* orthorhombic ordered Cd$_{0.5}$Mg$_{0.5}$S (Pmn2$_{1}$): r2SCAN meta-GGA theoretical density 3.478 g/cc, mean nearest-neighbour distance 2.471 angstrom, a-axis lattice constant 4.080 angstrom, unit cell dimension b 8.154 angstrom, cell length c 5.765 angstrom, ⟨d$_{NN}$⟩ (Mg site, 4-fold coordination) 2.454 angstrom
* ScO2 (P-1), +1% uniaxial strain along [001]: MACE-MPA-0 (machine-learned potential) cell volume per atom 11 A^3/atom
* monoclinic PbSnSSe (P2/m), +1.6% biaxial strain in the (010) plane, other dimensions held: r2SCAN meta-GGA ΔE vs. the undeformed cell 4.979 meV per atom, mean in-plane stress (negative in compression) 1.827 GPa
* orthorhombic InBiO$_{4}$ (Cmcm): vdW-DF-cx formation energy from the elements -1.0 eV atom⁻¹
* rhombohedral ordered Mg$_{0.6}$Zn$_{0.4}$S$_{0.6}$Se$_{0.4}$ (R3m): r2SCAN+D3(BJ)-ATM (remark: doubtful: it includes the strain energy of another functional's geometry) formation energy from the elements -1.3 eV atom⁻¹
* tetragonal ordered Mg$_{0.2}$Zn$_{0.8}$Se (I$\bar{4}$): GGA-PBEsol min. optical phonon freq. at Γ (imag. as negative) 72.22 cm^-1, average ε$_{∞}$ 6.763, long-wavelength index of refraction (isotropic average) 2.601, optical anisotropy Δn (n$_{e}$ − n$_{o}$) -0.002
* ZnCN2 (I-42d), -0.5% uniaxial strain along [110]: r2SCAN meta-GGA average transverse strain 0.100 %
* orthorhombic Mo$_{2}$Al$_{3}$ (Fdd2): MS2 (remark: doubtful: it includes the strain energy of another functional's geometry) formation energy from the elements -0.1 eV atom⁻¹